Q: What does r2SCAN ΔSCF on r2SCAN+rVV10 geometries give for a surface Ru atom (bonded to 9 Ru, and to O of the adsorbate; level with the adsorbate-free surface's top heavy atom; one of 2 alike) beside intact adsorbed CF3COOH on Ru(0001) (clean surface) (coverage 0.99 per nm²) (remark: its lab check passed, but had no case like this)?
A: The Fermi-referenced Ru 3d5/2 XPS binding energy calibrated to a single measured peak is 279.80 eV, the ruthenium 3d5/2 core-electron binding energy shift (ΔCEBE) from the same level in the substrate is -0.19 eV, the initial-state Ru 3d5/2 chemical shift referenced to the substrate signal is -0.14 eV and the final-state relaxation term in BE(Ru 3d5/2) − BE(substrate Ru 3d5/2) is -0.05 eV.